bare TiN(100) slab, reaction [C5H9O2]* + Mo(CO)6 → [C5H9O2]Mo(CO)5* + CO at a full inhibitor layer of pivalic acid (bound by tBuCOOH → C5H9O2* + ½ H2; 3.9 per nm²), less one molecule per cell,, 10 Pa gas pressure, 1.78 nm² cell / transition-state theory on r²SCAN+rVV10 (remark: not checked against measurements; from a constrained structure, not a true saddle; its electronic state is in doubt; with estimated vibrations) / log10 of the prefactor of the reaction from the adsorbed state in s⁻¹ (250 °C): 10.6 / log10 of the rate constant of the reaction from the adsorbed state in s⁻¹ (250 °C): -32.0
bare (110) face of tungsten, reaction MoCl5 → MoCl4* + Cl* at a full inhibitor layer of 1-octanethiol (bound by OctSH → C8H17S* + ½ H2; 6.1 per nm²), 10 Pa gas pressure, 1.48 nm² cell / transition-state theory on r²SCAN+rVV10 (remark: not checked against measurements; from a constrained structure, not a true saddle; the adsorbed precursor is ionized, so this holds only at about one per cell; the top may be a constrained point on the way into the layer; with estimated vibrations) / log10 of the prefactor of the reaction from the adsorbed state in s⁻¹ (400 °C): 11.8 / log10 of the rate constant of the reaction from the adsorbed state in s⁻¹ (400 °C): -23.6
monoclinic HfO2(001) (aminated, bridging NH2: 3.8 nm⁻², bridging OH: 3.8 nm⁻²), reaction O-H* + HfCl4 → O-HfCl3* + HCl at a full inhibitor layer of butanethiol (bound by BuSH + NH2* → C4H9S* + NH3; 3.8 per nm²), 10 Pa gas pressure, 1.06 nm² cell / transition-state theory on r²SCAN+rVV10 (remark: not checked against measurements; from a constrained structure, not a true saddle; the slab has a lower form; the top is only an upper limit; the top may be a constrained point on the way into the layer; with estimated vibrations) / log10 of the prefactor of the reaction from the adsorbed state in s⁻¹ (250 °C): 11.8 / log10 of the rate constant of the reaction from the adsorbed state in s⁻¹ (250 °C): 6.8 / log10 of the reaction probability per collision (250 °C): -7.4
bare (111) face of copper, reaction [C8H17O3P]H* + Hf(NMe2)4 → [C8H17O3P]Hf(NMe2)3* + HNMe2 (Hf(NMe2)4 = tetrakis(dimethylamido)hafnium) at a full inhibitor layer of octylphosphonic acid (bound by OctPO3H2 → PC8H18O3* + ½ H2; 5.4 per nm²), 10 Pa gas pressure, 1.48 nm² cell / transition-state theory on r²SCAN+rVV10 (remark: not checked against measurements; from a constrained structure, not a true saddle; with estimated vibrations) / log10 of the prefactor of the reaction from the adsorbed state in s⁻¹ (250 °C): 9.9 / log10 of the rate constant of the reaction from the adsorbed state in s⁻¹ (250 °C): -79.1